| compound | space group | case | theory | remark | result |
|---|---|---|---|---|---|
| V7Pt | I4/mmm | (100) surface, 6.3 Å film | GGA-PBEsol | - | D(E) averaged from about 0.2 eV below to about 0.2 eV above EF 1.387 states/eV per atom |
| Ti4Ni2P3 | Amm2 | (0 1 0)-oriented surface, 16.1 Å film | r²SCAN | - | D(E) averaged from about 0.2 eV below to about 0.2 eV above EF 0.591 states/eV per atom |
| ZrIrAs | P-6m2 | (11-20)-oriented surface, 8.7 Å film | r²SCAN | - | D(E) averaged from about 0.2 eV below to about 0.2 eV above EF 0.546 states/eV per atom |
| Ta5Ga3 | I4/mcm | (1 0 0)-oriented surface, 10.2 Å film | HSE12s | - | D(E) averaged from about 0.2 eV below to about 0.2 eV above EF 0.594 states/eV per atom |
| ScTe4 | P4/mcc | - | r2SCAN+SOC | - | D(E) averaged from about 0.2 eV below to about 0.2 eV above EF 0.338 states/eV per atom |
| Ba4Ag2N | - | (010) film, about 12 Å thick (on the ordered crystal's own axes), with Pb for the outermost Ba | GGA-PBEsol | - | D(E) averaged from about 0.2 eV below to about 0.2 eV above EF 0.720 states/eV per atom |
| SrLa4Pt4 | - | (100) surface slab, about 10 Å thick (on the ordered crystal's own axes) | r²SCAN | - | D(E) averaged from about 0.2 eV below to about 0.2 eV above EF 0.614 states/eV per atom |
| Ag3InGa3 | P6_3/mmc | (0001)-oriented surface, 7.1 Å film | r²SCAN | doubtful | D(E) averaged from about 0.2 eV below to about 0.2 eV above EF 0.411 states/eV per atom |
| CoCu8 | I4/mmm | - | HSE | - | D(E) averaged from about 0.2 eV below to about 0.2 eV above EF 0.237 states/eV per atom; spin polarization around the Fermi energy -4.14 %; highest spin magnetic moment among all atomic sites 1.972 Bohr magnetons |
| La3Pt3P2 | - | (001) surface slab, about 8 Å thick (on the ordered crystal's own axes) | GGA-PBEsol | - | D(E) averaged from about 0.2 eV below to about 0.2 eV above EF 0.657 states/eV per atom |
| TaNbGe | Pnma | (0 0 1)-oriented surface, 8.4 Å film | rev-vdW-DF2 | - | D(E) averaged from about 0.2 eV below to about 0.2 eV above EF 0.633 states/eV per atom |
| Ag2Cu5 | R-3m | (11-20)-oriented surface, 5.3 Å film | r²SCAN | - | D(E) averaged from about 0.2 eV below to about 0.2 eV above EF 0.321 states/eV per atom |